We ran r²SCAN+rVV10//rev-vdW-DF2 on Ti(CH3CH(CH3)O)4 adsorbed on Si-terminated C54-TiSi2(111) precovered with 7.7 Cl per nm² (1.82 nm² cell) (remark: the same calculation in rev-vdW-DF2 missed its lab check on clean surfaces; the surface itself rearranges; an adsorbed state may be short-lived; may include a further rebuilding of the surface; the clean surface was searched harder than the layer; it binds differently on the clean surface) and found that its change in adsorption energy relative to the clean surface (positive = weaker binding) is 1.28 eV. When H2O adsorbed on Ru(0001) precovered with 0.6 cymene per nm² (1.59 nm² cell, cymene: p-cymene) is calculated with rev-vdW-DF2 (remark: this method missed its lab check on clean surfaces; the clean surface's cell may differ in width), the change in adsorption energy relative to the clean surface (positive = weaker binding) is 0.06 eV. When SiH2I adsorbed on Co/Si-terminated CoSi(100) precovered with 2.6 acac per nm² (1.56 nm² cell, acac: acetylacetonate) is calculated with rev-vdW-DF2 (remark: this method missed its lab check on clean surfaces; the clean surface's cell may differ in width), the change in adsorption energy relative to the clean surface (positive = weaker binding) is 1.40 eV. We ran RPBE//rev-vdW-DF2 on MoI4/Mo3Si(110) (Si termination, CH3 precoverage 7.4 nm⁻²) (1.35 nm² cell) (remark: the same calculation in rev-vdW-DF2 missed its lab check on clean surfaces; it may split as it lands; the layer has a lower arrangement that the search missed; it binds differently on the clean surface) and found that its change in adsorption energy relative to the clean surface (positive = weaker binding) is 2.28 eV.